DFT results

[HSE06 hybrid DFT] GaN, Zn(Ga) (remark: not checked against measurements): full width at half maximum of the emission band at 300 K for electron capture at charge 0 = 0.38 eV
[GGA-PBEsol] BaIr2P2 in #139, r2SCAN structure: specific Sharvin conductance, (001) plane = 0.502 ×10¹⁵ S/m², specific Sharvin conductance, (100) plane = 0.512 ×10¹⁵ S/m², specific Sharvin conductance, (110) plane = 0.500 ×10¹⁵ S/m², specific Sharvin conductance, (101) plane = 0.516 ×10¹⁵ S/m², specific Sharvin conductance, (111) plane = 0.505 ×10¹⁵ S/m²
[HSE06 on r²SCAN geometries] non-crystalline In–Ga–Zn oxide with [In]:[Ga]:[Zn] = 3:2:1, O atom (bonded to 2 Ga and 1 Zn; to 1 In, 2 Ga and 1 Zn without the defect; 2.39 Å from the defect) at an O vacancy holding one H (charge +1; as H on metal; the missing O was bonded to 2 In and 2 Ga; nearest metals Ga at 2.1 Å, In at 2.2 Å, In at 2.2 Å, Ga at 2.4 Å and In at 3.5 Å) (remark: such values missed their lab check; a learned potential made the glass): NQCC C_Q for ¹⁷O = 4.00 MHz
[r²SCAN+rVV10] w-AlN:Lu with Lu at 33.3% of cation sites, (0001) film at -3% biaxial strain, one quasi-random Al32Lu16N48 cell, single domain (remark: this method missed its lab check): d33,f along the film normal = 4.47 pm/V
[GGA-PBEsol] Cu in Fm-3m, step along [1-10] on the (110) surface, unreconstructed, one layer high, from the vicinal (7 7 -1) surface with terraces 12.5 Å wide (remark: rough, as it depends on the slab's thickness; such dipoles came out smaller than the few measured ones): step dipole per period along the edge (positive values lower the work function) = -0.028 D
[PBEsol on HSE06 geometries] alpha-quartz SiO2 in #154, N(O), charge +1, spin 1, about C1 symmetry, nucleus: O with 2 Si at 1.59 to 1.63 Å, 2.57 Å from the atom with the most spin (remark: HSE06, which gave the structure, may spread the hole too far): ¹⁷O hyperfine coupling (A_xx + A_yy + A_zz)/3 = -9.73 MHz, axial component of the ¹⁷O hyperfine tensor, (A∥ − A_iso)/2 = -5.31 MHz, ¹⁷O quadrupole coupling constant = -4.45 MHz, integrated spin magnetization in the atom's Voronoi volume = 0.074 electrons
[r²SCAN+rVV10] non-crystalline SiC hydrogenated to 42 at.% H (cell formula Si40C44H60), reaction Si-H + HF → Si-F + H2 of one molecule with one Si-H bond, at one 1.51 Å bond picked as typical, with the attacked Si bonded to 1 H and 3 C, and the leaving H to 1 Si, with the molecule beside it, before it reacts (remark: the glass is a bond-switching model): Bader charge on the attacked Si atom = 2.76 e, Bader effective charge of the departing H atom = -0.67 e, Bader charge of the fluorine from the molecule = -0.78 e, Bader charge q(H) of the transferred atom = 0.71 e
[HSE06 ΔSCF on r²SCAN geometries] amorphous InGaZnO4 generated with a cooling rate of 270 K/ps, O atom (neighbours Zn at 1.90 Å (which has 4 O), Zn at 1.98 Å (4 O), Zn at 2.01 Å (4 O), Zn at 2.04 Å (4 O); 2.97 Å from the defect) at an O vacancy holding one H (charge +1; as H on metal; the missing O was bonded to 2 In and 2 Zn; nearest metals In at 1.9 Å, In at 2.4 Å, Zn at 2.8 Å, Zn at 2.8 Å and Zn at 3.0 Å) (remark: not checked against measurements; a learned potential made the glass; without the cell's charged background, about 0.2 eV higher per unit of positive charge): oxygen 1s core-level binding energy minus its mean value in the film without defects = 0.75 eV
[ωB97M-V//ωB97X-D3(BJ)] gas-phase ion-pair formation e⁻ + InMe2Ph → InMe2⁺ + Ph⁻ + e⁻ (remark: not checked against measurements): thermodynamic threshold (T = 0 K) = 7.92 eV
[CCSD(T)//ωB97X-D3(BJ)] gaseous Ir(NO), name: nitrosyliridium (remark: not checked against measurements; includes a large, rough spin-orbit shift): vertical IE = 8.44 eV
[GGA-PBEsol] ZrSi2 in #63, random distribution of interstitial oxygen, 11.8 per 100 lattice sites: smallest nearest-neighbour separation between oxygen atoms = 2.42 angstrom, shortest O–Zr distance = 2.06 angstrom, shortest O–Si distance = 1.65 angstrom, smallest nearest-neighbour separation between zirconium atoms = 3.37 angstrom, shortest Zr–Si distance = 2.59 angstrom, smallest nearest-neighbour separation between silicon atoms = 2.30 angstrom
[HSE06-D3(BJ)//r²SCAN+rVV10] OH-terminated monoclinic HfO2(-111) (2.3 terminal and 2.3 bridging OH nm⁻²), reaction O-H* + MoO2Cl2 → O-MoO2Cl* + HCl, 1.31 nm² cell (remark: not checked against measurements): reaction energy with the products still adsorbed, referenced to the separated reactants = -2.35 eV, ΔE, separated reactants → separated products = -1.81 eV, E_des of the gaseous product = 0.54 eV
[HSE06+rVV10 on r²SCAN+rVV10 geometries] one Pt atom on free-standing monolayer InSe with one Se vacancy in the upper face, where it lands from above, in a periodic sheet of 63 atoms: highest occupied level relative to vacuum on the atom side = -6.46 eV, E_LUMO vs. vacuum level on the side with the atom = -3.94 eV
[scalar-relativistic PBE0] an isolated pair of neutral Ar and Nb atoms, lowest electronic state found, head-on collision, by centre-of-mass energy (remark: not checked against measurements): distance of closest approach at 1000 eV = 0.553 angstrom, distance of closest approach at 3000 eV = 0.3785 angstrom
[HSE06-D3(BJ)//r²SCAN+rVV10] LaF3(0001), reaction La* + F* + Zn(C2H5)2(g) → La(C2H5)* + ZnF(C2H5)(g) at a top La atom (originally bonded to 9 F), 1.33 nm² cell (remark: not checked against measurements): ΔE_uptake of the ligand = 1.63 eV
[scalar-relativistic r²SCAN] an isolated pair of neutral Cu and As atoms, lowest electronic state found: HOMO energy at 2 Å = -5.44 eV
[HSE06//r²SCAN+rVV10] initially bare Si(100), with buckled dimers (p(2×2)), after adsorbing 3.4 HCl per nm², reaction HCl(g) → HCl(surface, split or whole), 1.18 nm² cell (remark: r2SCAN+rVV10 missed its lab check on metals): mean energy of reaction for building up this coverage from zero = -2.82 eV, mean energy of reaction for raising the coverage from 1.7 per nm² to this value = -2.85 eV
[r2SCAN meta-GGA] beta-Si3N4, Ti(Si)–H(i) pair, charge -2, Cs symmetry, local vibrational mode: the 2nd highest of 7: fractional contribution of the defect's hydrogen atom to the kinetic energy of the mode = 0.92, fractional contribution to the mode's kinetic energy from the larger contributor of 2 nitrogen atoms 2.14 Å from the defect's hydrogen = 0.03, kinetic energy distribution (KED) fraction for the more weakly contributing of 2 N atoms located 2.14 Å from the defect H = 0.03, vibration angle of the defect's H atom with respect to the c-axis = 1 °
[HSE06-D3(BJ)//r²SCAN+rVV10] hydrogen-terminated Ge(001)-2×1 surface, in-plane strain +1.5% (positive = tensile), reaction H* + H* → H2(g) (recombinative desorption) with one atom from each of two neighbouring top atoms that aren't dimerised (GeH-H and GeH-H), 2.64 nm² cell (remark: not checked against measurements): reaction energy to the separated products = 0.03 eV, ΔE_r to the adsorbed product state, prior to desorption = 0.01 eV, desorption energy of the gas-phase product = 0.03 eV
[GGA-PBEsol] LuRhSn in #189, r2SCAN structure: mean Fermi velocity v_F = 4.50 ×10⁵ m/s
[RPBE//rev-vdW-DF2] surface step H2* + Cl* → HCl* + H* over Al/Ir-terminated IrAl(110) (remark: only an estimate, as no saddle converged): E_act vs. separately adsorbed reactants = 1.46 eV
[rev-vdW-DF2] Mo(NH3)Br adsorbed on Mo/N-terminated β-Mo2N(001) (remark: this method missed its lab check): formation energy taking Mo(s), HBr(g), NH3(g) and H2(g) as the reference states = -1.71 eV
[scalar-relativistic r²SCAN] neutral Si atom interacting with a neutral Xe atom in vacuum, lowest electronic state found, spin-unrestricted: total spin squared ⟨S²⟩ at an interatomic distance of 1.2 Å = 2.02, total spin squared ⟨S²⟩ at an interatomic distance of 1.3 Å = 2.02, total spin squared ⟨S²⟩ at an interatomic distance of 1.4 Å = 2.02, total spin squared ⟨S²⟩ at an interatomic distance of 1.5 Å = 2.02, total spin squared ⟨S²⟩ at an interatomic distance of 1.6 Å = 2.02, total spin squared ⟨S²⟩ at an interatomic distance of 1.8 Å = 2.02
[r²SCAN+rVV10] wurtzite AlN with B on 8.33% of the cation sites and La on 8.33% of the cation sites, stress-free, one quasi-random Al40B4La4N48 cell (remark: this method missed its lab check): piezoelectric coupling coefficient k_t^2 = 7.9 %